4H-silicon carbide [P63mc, No. 186], complex formed by interstitial C and Sc on the Si site, 4H polytype, charge -1, Cs symmetry, local vibrational mode: the 3rd highest of 3, mostly of atoms other than the defect's C, in a phonon gap; PBEsol at r2SCAN's lattice (remark: its lab check passed, but had no case like this); harmonic frequency ω 651 cm-1
gas-phase dissociative ionization e⁻ + GeMe3Et → GeMe3⁺ + C2H5 + 2 e⁻; ωB97M-V//ωB97X-D3(BJ) (remark: not checked against measurements); E_th (thermochemical, 0 K) 9.50 eV
PtAl [P213], interstitial Al; r2SCAN + transition-state theory with r2SCAN vibrations (remark: this method missed its lab check on diffusion in compounds; its lowest form is Al on Pt's site plus Pt interstitial); log10 of the defect diffusion coefficient in cm²/s at 300 °C -7.3
N2 adsorbed on α-cristobalite SiO2(101) with a mixed termination of 2.4 trimethylsiloxy and 2.4 OH nm⁻², coverage 0.61 per nm², intact; r2SCAN+rVV10 (remark: one of several forms of this termination); Bader charge on the adsorbate (net, positive for electron loss) 0.00 e; ΔE_vac on adsorption -0.01 eV
amorphous mixed oxide of indium, gallium and zinc in the atomic proportions 5:1:3, O atom (neighbours In at 2.00 Å (which has 5 O), In at 2.04 Å (5 O), In at 2.09 Å (6 O); 2.96 Å from the defect) at an O vacancy (charge +1; the missing O was bonded to 3 In and 1 Zn; nearest metals Zn at 1.8 Å, In at 2.2 Å, In at 2.3 Å, In at 2.5 Å and In at 3.6 Å); LAK on r2SCAN geometries (remark: a learned potential made the glass; it may ionize in a larger cell; this form is never the stable one in HSE06); spin-up minus spin-down s-electron count in the atomic PAW sphere 0.004 electrons; n_p↑ − n_p↓ within the atomic PAW sphere 0.044 electrons
Si(110) surface with each topmost Si atom bonded to one H atom, etch step (*Si)(*SiH)2SiH + HF(g) + H2O(g) → (*Si)(*SiH)SiHF + *SiH2 + H2O(g) (HF breaking the Si-Si chain bond, with H2O as the proton's relay), 1.25 nm² cell; rev-vdW-DF2//r2SCAN+rVV10 (remark: not checked against measurements); energy of co-adsorption of both molecules prior to reaction (exothermic negative) -0.65 eV; reaction energy ΔE_r (free reactants → free products) -0.14 eV; reaction energy ΔE_r (free reactants to adsorbed products, desorption excluded) -0.31 eV; desorption energy of the gas-phase product 0.18 eV
β-gallia [C2/m, No. 12], complex formed by N on the O site and C on the O site, charge +3, at a 3-fold site of O, C1 symmetry, atom: the defect's N, with 1 C and 2 Ga as neighbours; r2SCAN (remark: the structure may be metastable in r2SCAN); Einstein frequency along the stiffest axis (all other atoms fixed) 1064 cm-1; ν̃_E (intermediate-stiffness axis, all other atoms fixed) 640 cm-1; lowest vibrational wavenumber from the single-atom partial Hessian (all other atoms frozen) 401 cm-1
HZO [P21, No. 4], Mg interstitial, an ordered alloy, with the pure elements as reservoirs; rev-vdW-DF2 with HSE06 band edges (remark: a lower state may be missing; not checked against measurements); E_form (E_F at midgap) 0.78 eV; favoured charge state with the Fermi energy at the middle of the band gap 2 e
amorphous mixed oxide of indium, gallium and zinc in the atomic proportions 4:1:1, O atom (bonded to 2 In, 1 Ga and 1 Zn; 3.74 Å from the defect) at interstitial H (charge -1; as H on metal; nearest metals In at 1.8 Å, In at 2.5 Å, In at 2.9 Å, Zn at 3.3 Å and Zn at 3.5 Å); r2SCAN (remark: such values missed their lab check; a learned potential made the glass; usually not the lowest form at this charge; includes a lasting rearrangement of the glass); ¹⁷O quadrupolar coupling constant C_Q -2.06 MHz; EFG asymmetry parameter η 0.70
the reactant complex of the gas-phase reaction Si(CH3)2(N(CH3)2)2 + HOSiH2OSiH2OH → Si(CH3)2(N(CH3)2)(OSiH2OSiH2OH) + HN(CH3)2, singlet; path: proton relay through the neighboring OH; second reactant: a molecular model of a pair of neighbouring silanols; surface modeled: silica; PBE0-D3(BJ)//ωB97X-D3(BJ) (remark: not checked against measurements); enthalpy relative to the separated reactants at 298 K -64.8 kJ/mol
Cl solute at the Σ9(221)[1-10] STGB in fcc Ir, substituting for Ir 1.1 Å from the boundary plane, one solute atom per 0.89 nm²; r2SCAN (remark: this method missed its lab check; the solute relaxes over 1 Å off that site); dopant or impurity segregation energy, bulk Ir substitutional site as zero (negative if trapped) -1.40 eV
O vacancy with 2 neighboring O replaced by 2 N, near the a-SiO2/a-InGaZnO4 interface, 0.8 Å into the amorphous InGaZnO4 from interface 1; HSE06 (remark: one site in one model); net spin magnetic moment in charge state 0 0.00 Bohr magnetons
gaseous SnH2(AsH3), name: (arsine)dihydridotin; ωB97M-V//ωB97X-D3(BJ) (remark: not checked against measurements); IP_vert 8.04 eV; ionization energy (adiabatic) 7.50 eV; electron affinity E(optimized neutral) − E(optimized anion) 0.79 eV; first VDE of the corresponding monoanion 1.15 eV
the gas-phase reaction CH3NC(CH3)NCH2 → CH3CNCH3 + CH2N; RPBE//PBE0-D3(BJ) (remark: not checked against measurements); reaction enthalpy Δ_rH at T = 298 K 262.4 kJ/mol
Ni_Al substitution at the Σ3 (112)[1-10] STGB in CsCl-type RuAl, 2.29 solute atoms per nm²; PBEsol + Landauer transport (remark: the same calculation in r2SCAN missed its lab check on pure metals' clean boundaries; a lower, rearranged form isn't counted; may not be converged); excess specific resistance relative to the clean boundary 0.248 fΩ m²; specific resistance 0.870 fΩ m²; mean electron reflectivity 54.3 %; area-normalised Landauer conductance, G/A 0.6245 ×10¹⁵ S/m²
amorphous HfO2 with 6.7 OH per nm², (cyclopentadienyl)tris(dimethylamido)hafnium adsorbed on a full inhibitor layer of (dimethylamino)trimethylsilane (bound by SiMe3(NMe2) + H* → SiC3H9* + C2H7N; 2.5 per nm²), 1.19 nm² cell; HSE06-D3(BJ)//r2SCAN+rVV10 (remark: not checked against measurements; one patch of a glass that a learned potential made); molecular ΔE_ads (negative for binding) -0.96 eV